Computed values

| Compound | Symmetry | System | measured | Theory | Remark | Calculated band gap [eV] |
|---|---|---|---|---|---|---|
| wurtzite cadmium oxide | - | - | CdO (phase not stated): band gap = 0.84 eV (indirect) | MS2 | - | 0.00 |
| HfTi5N6 | C2/m | +1.6% biaxial strain in the (010) plane | - | PBE | - | 0.00 |
| PZT 50/50 | I4mm | +1% (100) biaxial strain | - | mBJ | - | 2.93 |
| AlYScN3 | P3m1 | - | - | HSEsol | - | 1.25 |
| germanium nitride | P31c | at 16 gigapascals | - | HSE06@PBE | - | 4.54 |
| Ga2Na2S3Se | Pm | - | - | PBE+D3(BJ) | - | 0.00 |
| AlGa2In2P5 | C2 | Imm2 site ordering | - | PBEsol | doubtful: it relaxed to a cell whose proportions differ from the given one's by over 8% | 1.21 |
| SrAgSeCl | P4/nmm | - | - | HSE06@PBE | - | 1.97 |
| Hf2ScRbO6 | Amm2 | in the unit cell of KScHf2O6 | - | PBE | - | 3.41 |
| FeVP2S6 | C2 | at 2 gigapascals | - | rVV10 | - | 0.33 |
| HfPbS3 | Pnma | uniaxial strain ε = -1.5% along [010] | - | PBE | - | 1.52 |
| Zn2CaAs2 | P-3m1 | in the unit cell of CaZn2P2 | - | PBE | - | 0.61 |
| GeSb2S4 | R3m | at 6 gigapascals | - | vdW-DF-C09 | doubtful: the gap is so narrow that the bands may be crossed or inverted | 0.10 |
| In3GaSe4 | I-42m | - | - | PW91 | - | 0.00 |
| MnFePtNi | Pmmm | -3% uniaxial strain along [100] | - | LDA | - | 0.00 |
| AlInNSb | Pm | -0.8% (001) biaxial strain | - | PBE+D3(BJ) | - | 0.00 |
| Ga4In4P5As3 | Cm | uniaxial strain ε = +1.6% along [010] | - | PBE | - | 0.20 |
| Mo2Ni | Fm-3m | - | - | SCAN | - | 0.00 |
| 2H-CuGaO2 | P63/mmc | - | CuGaO2 (delafossite): optical gap = 3.6 eV (direct absorption edge) | HSE06+D3(BJ) | - | 2.22 |
| HfZr2NbO8 | P-4m2 | +3% uniaxial strain along [100] | - | RPBE | - | 0.00 |
| ordered Ru2Ge0.5Si0.5 | P-6m2 | at 6 gigapascals | - | PBEsol | - | 0.00 |
| BiTi3 | P63/mmc | biaxially strained by +2% in the (0001) plane, cell otherwise fixed | unstrained BiTi3 (phase not stated): band gap = 0 eV (a metal, no gap) | AM05 | - | 0.00 |
| tantalum pentoxide | Cmmm | Cmmm symmetry prior to relaxation | Ta2O5 (phase not stated): band gap = 3.9 eV | PBEsol | - | 2.10 |
| Al2Ti5C3 MAX phase | - | uniaxial strain ε = +1% along [0001] | - | PBEsol | - | 0.00 |